Calculated properties

hydrogen interstitial (H_i) in a-In-Ga-Zn-O with In:Ga:Zn = 3:1:2 (Δμ = 0 relative to ½H2, EF = CBM, sample 1 with 168 atoms) was studied in DD-PBE0 (remark: a learned potential made the glass; not checked against measurements), where its E_form (q = +1, most stable site) equals -1.00 eV, its E_form at the most stable site (q = -1, hydride only for q = -1) equals 0.55 eV and its formation energy of the charge -1 defect at its most stable site as an OH group with two electrons trapped alongside equals 0.34 eV.
Within r2SCAN+rVV10, the reaction [C6H5N]H* + HfCp(NMe2)3 → [C6H5N]Hf(C5H5)(NMe2)2* + HNMe2 (HfCp(NMe2)3 = (cyclopentadienyl)tris(dimethylamido)hafnium) at a full inhibitor layer of aniline (bound by aniline → C6H6N* + ½ H2; 1.9 per nm²) on bare (0001) face of ruthenium (1.57 nm² supercell) (remark: not checked against measurements) is found to have an apparent barrier (transition state vs. separated reactants) of -0.36 eV, a reaction barrier from the adsorbed state of 0.80 eV, a ΔE_rxn (separated reactants → adsorbed products) of -0.86 eV and a ΔE, separated reactants → separated products of -0.77 eV.
Within HSE06 + Boltzmann transport with a constant mean free path, Zr5Pb3 intermetallic (No. 193) (relaxed using the r2SCAN functional) (remark: the same calculation in r2SCAN missed its lab check; a component's sign depends on the scattering that is assumed) is found to have an ordinary Hall coefficient for B ∥ a and ωcτ ≪ 1 at 295 K (RH < 0 for electrons) of -1.31 ×10⁻¹⁰ m³/C, an initial slope dρ_H/dB of the ordinary Hall resistivity at 295 K for B ∥ c (negative if electron-like) of 9.41 ×10⁻¹⁰ m³/C and an ordinary ⟨RH⟩ (295 K, B → 0, orientation average) of 2.26 ×10⁻¹⁰ m³/C.
An O atom (bonded to 2 In, 1 Ga and 1 Zn; 3.25 Å from the defect) at an O vacancy (charge 0; the missing O was bonded to 2 In and 1 Ga; nearest metals Ga at 1.2 Å, In at 1.8 Å, In at 2.6 Å, Ga at 3.3 Å and Zn at 3.6 Å) in amorphous InGaZnO4 of low density (5.53 g/cm³) was studied in r²SCAN (remark: such values missed their lab check; a learned potential made the glass), where its ¹⁷O quadrupolar coupling constant C_Q equals -2.82 MHz and its quadrupolar asymmetry equals 0.81.
The H_{i} defect in diamond (carbon) (charge -1, defect conc. 1E20 cm-3, w/o free-carrier scattering) was studied in HSE06 (partly with r2SCAN force constants) + T-matrix and Boltzmann transport (remark: the same calculation in r2SCAN missed its lab check on dopants that give free carriers; from a small supercell, whose images affect the defect strongly), where its κL (300 K, boundary MFP 20 nm) equals 69.8 W/m-K, its κL (300 K, boundary MFP 100 nm) equals 221 W/m-K and its κL (300 K, boundary MFP 1000 nm) equals 571 W/m-K.
Within r²SCAN, a nearest-neighbor N_{O}–Ta_{Zr} pair in monoclinic zirconia (charge 0, at a 4-fold site of O, C1 symmetry, atom: the defect's N, with 1 Ta, 3 Zr and 3 O as neighbours) is found to have a largest wavenumber from the one-atom partial Hessian (rest of the lattice frozen) of 695 1/cm, an Einstein wavenumber along the intermediate principal axis (all other atoms fixed) of 538 1/cm and a lowest vibrational wavenumber from the single-atom partial Hessian (all other atoms frozen) of 486 1/cm.
The etch step F2(g) → F (on its neighbour Si and a further Si) + F (on its neighbour Si), with the surface's Si-Si parted (the first reaction of F2 near the Ge-Si dimer bond of (*Si)2(*SiF)GeF) on Si0.5Ge0.5(100)-(2×1) slab with every dimer atom bonded to a single F (site with one Ge atom initially bonded to one F (1.74 Å) and three Si (2.40, 2.41, 2.46 Å), 1.22 nm² surface cell) was studied in rev-vdW-DF2//r2SCAN+rVV10 (remark: not checked against measurements; one random arrangement of the alloy), where its ΔE_ads before reaction (negative if bound) equals -0.11 eV and its ΔE_rxn (separated reactants → product) equals -6.00 eV.
Within RPBE//rev-vdW-DF2, the reaction SiH2F2* → SiHF2* + H* on Si-terminated IrSi(011) (axes b < a < c) (remark: the path may rise further; only an estimate, as no saddle converged; further bonds break past the saddle) is found to have a transition-state energy referenced to the vapor-phase reactant of 0.41 eV.
The reaction HCl(g) → HCl(surface, split or whole) on Si(100) 2×1 with both atoms of every dimer bearing one H, after 5.1 HCl per nm² have adsorbed (1.18 nm² surface cell) was studied in HSE06//r2SCAN+rVV10 (remark: r2SCAN+rVV10 missed its lab check on metals; a rebuilt layer, which a real surface needn't reach), where its integral reaction energy at this coverage, averaged from zero coverage equals -0.72 eV and its coverage-averaged reaction energy, 3.4 nm⁻² → this coverage equals -0.74 eV.
a zero-bias MIM junction of FE Hf0.5Zr0.5O2(001) (Pca2_1) with W(111) on both sides (8 cation planes thick, ordered alloy, bcc W strained to fit the film, abrupt single-domain model, polarization counted from cubic fluorite, at the interface that the polarization points toward) was studied in r2SCAN+rVV10 (remark: not checked against measurements; the electrode is strained by up to 6.7%; the film reconstructed here), where its interfacial O–W contact density (O in the film, W in the electrode) equals 7.6 per nm², its smallest interatomic separation between film-side O and electrode-side W equals 1.97 Å, its average O(film)–W(electrode) bond length equals 2.11 Å, its interfacial Zr–W contact density (Zr in the film, W in the electrode) equals 16.4 per nm², its smallest interatomic separation between film-side Zr and electrode-side W equals 2.89 Å and its average Zr(film)–W(electrode) bond length equals 3.36 Å.
the 180° domain wall on (21-30) in wurtzite Al0.250Ga0.750N (an IDB* with a kink every 2½ cells, whose step moves those kinks, one random arrangement of 216 sites) was studied in r2SCAN+rVV10 (remark: not checked against measurements), where its domain-wall energy equals 374 mJ/m².
a slab model of the orthorhombic Pca21 HfO2 (011) surface (free-standing, 8 cation layers) (polar axis along c, 1×2 cell, OH⁻ added to the positive face and H⁺ to the negative face, 3 of each per 74 Å² cell) was studied in r2SCAN+rVV10 (remark: not checked against measurements; it may have no barrier to the lower form; sensitive to the arrangement of H; only metastable; the k-mesh can miss a band edge), where its ionization energy at the positive polar face equals 7.29 eV, its ionisation energy I of the surface with negative bound charge equals 5.06 eV, its electron affinity (positive polarization face) equals 4.00 eV, its P− surface electron affinity equals 1.77 eV and its calculated bandgap (counting any surface states) equals 3.29 eV.
Within r2SCAN with HSE06 band edges, the Mo_{i} defect in cubic strontium titanate (at the chemical-potential limit giving the lowest formation energy, Δμ(Mo) = 0 eV (elemental reference)) (remark: a lower state may be missing; an unsure finite-size correction; not checked against measurements) is found to have a ΔEf(q = +6) with the Fermi energy at the VBM of -8.45 eV and a defect formation enthalpy with the Fermi energy at midgap of 1.55 eV.
wurtzite AlN alloyed with In at 33.3% of the cation sites ((0001)-oriented film at -3% biaxial strain, single Al32In16N48 special quasirandom structure) was studied in r2SCAN+rVV10 (remark: not checked against measurements), where its static dielectric tensor component ε11 = ε22 at constant strain (3 ∥ c) equals 8.61 and its low-frequency dielectric constant for E ∥ c, clamped cell equals 9.90.
Within r²SCAN, the B_{i} defect in Nb (niobium) (No. 229) (remark: not checked against measurements) is found to have a formation energy relative to the most stable B site of 0.00 eV.
Within PBE0-D3(BJ)//ωB97X-D3(BJ), the gas-phase dissociative ionization e⁻ + SnMe3(vinyl) → SnMe3 + C2H3⁺ + 2 e⁻ (remark: not checked against measurements) is found to have a thermochemical threshold at 0 K of 11.90 eV.
An In atom (with a share of the trapped electrons; neighbours O at 2.10, 2.11, 2.13 and 2.54 Å; nearest metal In at 2.98 Å; 1.7 Å from the defect) at an O vacancy (charge 0; the missing O was bonded to 4 In; nearest metals In at 1.7 Å, In at 1.9 Å, In at 2.4 Å, In at 2.7 Å and In at 3.6 Å) in amorphous indium gallium zinc oxide with an atomic ratio of In:Ga:Zn = 2:1:1 was studied in LAK on r2SCAN geometries (remark: such values missed their lab check, which had only other elements; a learned potential made the glass), where its QCC C_Q for In-115 equals -181 MHz and its quadrupolar asymmetry equals 0.72.
A C atom (bonded to H, O and 2 C; one of 4 alike) of intact adsorbed Hf(OiPr)4 on hydroxylated α-Al2O3(0001) slab carrying 15.3 bridging OH groups per square nanometer of surface (adsorbed at an areal density of 0.73/nm²) was studied in r2SCAN+rVV10, where its internuclear distance of the carbon-hydrogen bond equals 1.10 Å, its internuclear distance of the carbon-oxygen bond equals 1.42 Å, its C-C bond distance equals 1.52 Å and its vertical offset Δz from the highest non-H atom of the pre-adsorption surface equals 3.0 Å.
Within r2SCAN ΔSCF on r2SCAN+rVV10 geometries, a C atom (in C2H6In; bonded to 3 H and In; one of 2 alike) of reacted InMe3 (split into C2H6In (on O) and CH3 (on Zn)) on hydroxylated wurtzite ZnO(0001), with 5.6 bridging OH per nm² (coverage 0.92 per nm²) (remark: not checked against measurements; the slab has an unscreened polarization field; other products may be lower) is found to have a C 1s core-level shift relative to C bonded to 3 H and In in gas-phase InMe3 of -2.48 eV, an initial-state part of the C 1s shift (relative to C bonded to 3 H and In in gaseous InMe3) of -1.48 eV and a final-state (screening) part of the C 1s shift (relative to C bonded to 3 H and In in gaseous InMe3) of -1.00 eV.
Within ωB97M-V//ωB97X-D3(BJ), O atom loss from gaseous LaOCl to form LaCl (remark: not checked against measurements; a ground state's spin is unsure; spin-contaminated) is found to have a bond cleavage energy at 0 K of 7.61 eV.
an isolated system of one neutral technetium atom and one neutral platinum atom (lowest state identified, spin-unrestricted SCF) was studied in scalar-relativistic r2SCAN, where its number of unpaired electrons (nα − nβ) at r = 0.4 Å equals 3, its number of unpaired electrons (nα − nβ) at r = 0.45 Å equals 3, its number of unpaired electrons (nα − nβ) at r = 0.5 Å equals 3, its number of unpaired electrons (nα − nβ) at r = 0.6 Å equals 3, its number of unpaired electrons (nα − nβ) at r = 0.7 Å equals 5 and its number of unpaired electrons (nα − nβ) at r = 0.8 Å equals 5.
A Ga atom (bonded to 4 O at 1.79 to 1.92 Å) in amorphous indium gallium zinc oxide with an atomic ratio of In:Ga:Zn = 2:2:1 (pristine, quenched model 2) was studied in LAK on r2SCAN geometries (remark: such values missed their lab check; a learned potential made the glass), where its gallium-71 quadrupolar coupling C_Q equals -22.3 MHz.
Within B3LYP-D4/C-PCM with no outer waters, aqueous [Cr(C2H4O7P2)(H2O)4]⁻ (octahedral, quartet, ligand bound by 2 phosphoryl O, protonated at alcohol O; ligand, in any protonation state: 1-hydroxyethane-1,1-diphosphonate) is found to have a highest vibrational wavenumber in the harmonic approximation of 3808 1/cm.
CH2C(CH2)NH2(ad) → CH2C(CH)NH2(ad) + H(ad) on β-Mo2N(001) (Mo/N-terminated) was studied in r2SCAN+rVV10//rev-vdW-DF2 (remark: not checked against measurements; the program warned about an electronic state), where its reaction energy with each species adsorbed separately equals -0.20 eV.
Within rev-vdW-DF2//r2SCAN+rVV10, SiH3(NSi2H6) adsorbed on clean (100)-oriented TiN surface (1.16 nm² supercell) (remark: not checked against measurements) is found to have an energy change on adsorption of the intact molecule (negative if bound) of -1.55 eV.
Cu on Ta's site in amorphous Cu50Ta50 (mean over sites) was studied in RPBE on r2SCAN geometries (remark: not checked against measurements; a learned potential made the glass; only 2 sites gave a value), where its E_sub (vs. bulk Cu and bulk Ta) equals 0.44 eV.
Within transition-state theory on RPBE//r2SCAN+rVV10, the etch step CHF3(g) → CHF2 (on 1 Pt) + F (on 1 Pt) (CHF3 breaking its C-F bond) on Pt(111) at zero adsorbate coverage (1.07 nm² surface cell) (remark: not checked against measurements; its electronic state is in doubt) is found to have a base-10 logarithm of the forward rate per unoccupied site in s⁻¹, from the gas at 1 Torr, 25 °C of -40.9, a base-10 logarithm of the forward rate per unoccupied site in s⁻¹, from the gas at 1 Torr, 250 °C of -22.1 and a base-10 logarithm of the forward rate per unoccupied site in s⁻¹, from the gas at 1 Torr, 600 °C of -11.8.
Within r2SCAN+rVV10, interstitial Ru in trigonal Te (P3121) is found to have a nearest-neighbour Ru–Te distance, charge state +2 of 2.54 Å, a nearest-neighbour Ru–Te distance, charge state +1 of 2.53 Å and a nearest-neighbour Ru–Te distance, charge state -1 of 2.50 Å.
an isolated system of one neutral fluorine atom and one neutral lanthanum atom (collision: head-on, energy: CM frame, electronic state: lowest found) was studied in scalar-relativistic MP2 (remark: not checked against measurements; the basis may hold a barely bound electron too tightly), where its classical turning point at 3000 eV equals 0.327 Å.
Within r2SCAN ΔSCF on r2SCAN+rVV10 geometries, an S atom (in SH; bonded to H, and to Ga of the surface) of reacted H2S (split into SH (on Ga) and H (on N)) on GaN(10-10) (clean surface) (adsorbed at an areal density of 1.01/nm²) (remark: its lab check passed, but had no case like this; other products may be lower) is found to have a S 2p3/2 core-electron binding energy (CEBE) from the adsorbate-free substrate's vacuum level on a scale anchored to one measured line of 166.98 eV.
Within r2SCAN+rVV10, the etch step *MoBr2 + *Br → MoBr3(g) (the Mo is an adatom, and takes Br from the terrace) on Mo(110) with 3.6×10¹⁴ Br/cm² on its terrace (1.12 nm² surface cell) (remark: not checked against measurements; other bonds change too; the open-shell product is less sure) is found to have a reaction energy including product desorption of 6.35 eV, an energy change on desorption of the gaseous product of 5.93 eV and an energy cost of releasing the gaseous product from its lowest adsorbed form found of 6.01 eV.
Within harmonic transition-state theory on RPBE//rev-vdW-DF2, the elementary step Ir(CH2CHCH2)* + O* → Ir(CH2CCH2)* + OH* on Ir(111) is found to have a common logarithm of the rate constant of the forward reaction in s⁻¹ per site, at 200 °C and unit coverages of -10.0, a common logarithm of the rate constant of the forward reaction in s⁻¹ per site, at 300 °C and unit coverages of -6.1, a common logarithm of the rate constant of the forward reaction in s⁻¹ per site, at 400 °C and unit coverages of -3.3 and a log10 of the reverse rate coefficient in s⁻¹ per surface site at 300 °C, for unit coverages of the reacting species of 3.3.